Simulation summary

## MoP [P-6m2], Cr diffusing by the vacancy mechanism, substituting for Mo, as a complex with a vacant Mo site
r²SCAN results
QTAIM charge of Cr in the ground-state configuration: 0.92 e
magnetic moment of the chromium atom in the minimum-energy configuration: 1.68 μB
defect-induced volume change upon relaxation, lowest-energy state: -5.2 Å3
shortest Cr-P distance in the lowest-energy state: 2.41 Å

## aqueous conversion of [WO2(C9H6NO)(OH)2]⁻ (distorted octahedral, singlet, ligand bound by 1 phenolic O and 1 ring N) to [WO3(C9H6NO)]⁻ (trigonal bipyramidal, singlet, ligand bound by 1 phenolic O and 1 ring N), balanced by liquid water; ligand, in any protonation state: 8-hydroxyquinolinate
r2SCAN-D4/SMD//B3LYP-D4 with no outer waters results
remark: not checked against measurements
standard Gibbs free energy change at 25 °C: 9.2 kJ/mol

## 3C-GaP, Ga_P center, charge 0, spin 1, about C3v symmetry, nucleus: Ga with 4 P at 2.35 to 2.36 Å, 6.05 Å from the atom with the most spin, mean of 3 alike
r2SCAN on HSE06 geometries results
remark: the ground state is unsure; the isotropic part lacks core polarization; in a test radical the isotropic part was over 25% off the all-electron value
⁶⁹Ga isotropic hyperfine coupling: 11.6 MHz
⁶⁹Ga anisotropic hyperfine parameter b (A∥ = a + 2b): 1.86 MHz

## O interstitial near the amorphous HfO2/amorphous InGa3Zn2O8 interface, charge-dependent bonding (0: 2 Hf + 1 O, -2: 5 Hf), 4.1 Å within a-HfO2 from interface 2
HSE results
remark: one site in one model; not converged with the cell's size; its depth differs with its charge; this method missed its lab check; includes rebonding
offset ΔQ of the potential energy minima in the configuration coordinate diagram, 0/-2: 13.5 amu^½ Å

## non-crystalline In–Ga–Zn oxide with [In]:[Ga]:[Zn] = 2:1:1, O atom (neighbours Ga at 1.87 Å (which has 4 O), Ga at 1.88 Å (4 O), Zn at 2.06 Å (4 O), In at 2.35 Å (6 O); 3.94 Å from the defect) at an O vacancy holding one H (charge +1; as H on metal; the missing O was bonded to 1 In and 2 Ga; nearest metals Ga at 1.7 Å, Ga at 2.2 Å, In at 2.3 Å, In at 3.0 Å and Zn at 3.4 Å)
LAK on r2SCAN geometries results
remark: such values missed their lab check; a learned potential made the glass
¹⁷O quadrupole coupling C_Q (eQV_zz/h): -2.57 MHz
quadrupolar asymmetry: 0.56

## zincblende GaAs, Bi_Ga center, net spin moment: 1 μB for charge +1, 0 μB for charge 0
r²SCAN results
remark: such energies were too low in their lab check
vertical emission energy for radiative electron capture at charge state +1: 0.32 eV
Franck-Condon photoionization energy for electron release from charge 0: 0.51 eV
vertical luminescence energy for valence-band hole capture, initial defect charge 0: 0.45 eV
vertical photoionization energy for hole emission from charge state +1: 0.64 eV

## decomposition of surface-bound SiH2I2 to surface-bound SiH2I and I on Si-terminated MnP-type RhSi(011) (b < a < c) bearing a F precoverage of 10.1 per nm², slab area 1.58 × 10⁻¹⁴ cm² per cell
harmonic transition-state theory on RPBE//rev-vdW-DF2 results
remark: the surface itself rearranges; the layer rearranges into a lower form than its reference; the layer has a lower arrangement that the search missed; the barrier may be too high, as the path starts above the reactants' lowest state; counts from the reactant's rearranged layer; the top may be too high, as its layer is in a higher form than the reactant's; may include a further rebuilding of the surface
200 °C forward rate constant, log10(k/s⁻¹): -32.6
300 °C forward rate constant, log10(k/s⁻¹): -24.9
400 °C forward rate constant, log10(k/s⁻¹): -19.4

## Ti2CN [I41/amd], Sn diffusing by the vacancy mechanism, alloy with ordered site occupancy, diffusing atom at a Ti lattice site, forming a pair with a missing Ti atom
r²SCAN results
remark: this method missed its lab check
Ea for diffusion at constant cv: 4.05 eV

## [Ba(H2O)9]²⁺ + NH3 ⇌ [Ba(NH3)(H2O)8]²⁺ + H2O in water
r2SCAN-D4/SMD//B3LYP-D4 with 12 explicit outer waters results
remark: the same calculation in ωB97M-V/SMD missed its lab check; the method's mean absolute error on like measurements is 2.9 log units
log10 of the association constant at 25 °C: 1.5

## gas-phase dissociative ionization e⁻ + Cu(nacnac)(NCMe) → Cu(NCMe)⁺ + nacnac + 2 e⁻, NCMe: acetonitrile, nacnac: N,N'-dimethyl-2,4-pentanediiminato
PBE0-D3(BJ)//ωB97X-D3(BJ) results
remark: not checked against measurements
thermochemical onset at 0 K: 9.57 eV

## Ti_Cu substitutional defect at the Σ5(210)[001] STGB in fcc Cu, one Ti atom per 0.14 nm² of GB area, tension normal to the GB at 0 K, lateral lattice parameters fixed, 30-site bicrystal, minimum width 3.6 Å, GB spacing 12 Å
r²SCAN results
average transverse stress at the maximum normal stress, tensile positive: 11.9 GPa
shear stress on the boundary plane at the peak normal stress: 0.0 GPa

## reaction 5 MoH2Cp2(g) + 3 SiHCl3(g) + 3 H2(g) → Mo5Si3(s) + 10 CpH(g) + 9 HCl(g)
rev-vdW-DF2 results
remark: this method missed its lab check, putting depositions too far uphill
reaction energy (electronic): 4.65 eV
Gibbs free energy change at 200 °C for gaseous reactants and products each at 1 bar: -1.32 eV
Gibbs free energy change at 300 °C for gaseous reactants and products each at 1 bar: -2.63 eV
Gibbs free energy change at 400 °C for gaseous reactants and products each at 1 bar: -3.90 eV

## the aqueous cleavage of the Si-B bond of SiH2(OH)-BH3⁻ (a cluster model of boron-doped silicon) by water (helped by NH3), 3 further explicit waters, etchant at 1 mol/L, direct path with no adduct
PBE0-D3(BJ)/SMD//B3LYP-D4 results
remark: this method missed its lab check
Gibbs energy change ΔG for forming the prereaction complex from the separated reactants at 25 °C: 19.4 kJ/mol
ΔG‡(TS1) vs. separated reactants, 2 H transfers, 25 °C: 131.2 kJ/mol
Gibbs energy change on forming the intermediate (bond not yet broken) from the isolated reactants at 25 °C: 53.9 kJ/mol
Gibbs energy of the second transition state relative to the separated reactants (Si-O forms, Si-B breaks and 2 H transfers, 25 °C): 69.0 kJ/mol
free energy of the product complex with respect to the isolated reactants at 25 °C: -66.2 kJ/mol

## a-GeSe, reaction Ge-Se + HF → Ge-F + H-Se of one molecule with one Ge-Se bond, for a representative 2.37 Å Ge–Se bond, attacked Ge coordinated by 2 Se and 2 Ge, leaving Se by 2 Ge, Ge–Se–Ge angle 107°
PBE0-D3(BJ) on r2SCAN+rVV10 geometries results
remark: a learned potential made the glass
calculated gamma-point energy gap of the simulation cell before exposure to the molecule: 1.92 eV
calculated Γ–Γ gap of the periodic cell at the reactant-complex geometry: 1.97 eV
calculated zone-center band gap of the transition-state supercell: 1.89 eV
calculated cell bandgap at the Γ point after the reaction: 1.88 eV

## amorphous InGaO_x (In/Ga = 1/2), Ga atom (bonded to 4 O at 1.82 to 1.92 Å), quenched, defect-free, sample ID 8
LAK on r2SCAN geometries results
remark: such values missed their lab check; a learned potential made the glass
⁷¹Ga NMR quadrupolar coupling parameter C_Q: -14.9 MHz

## corundum-type Ga2O3, Cu_i center, charge state +1, free-carrier scattering neglected, defect concentration 1 × 10²⁰ cm⁻³, T = 300 K, RTA
HSE06 (partly with r2SCAN force constants) + T-matrix and Boltzmann transport results
remark: the same calculation in r2SCAN missed its lab check on dopants that give free carriers; the defect's scattering is probably a little low; rough, as an atom is too loosely held to be harmonic
phonon frequency at 50% cumulative lattice thermal conductivity: 2.5 THz
phonon mean free path at 50% cumulative thermal conductivity: 51 nm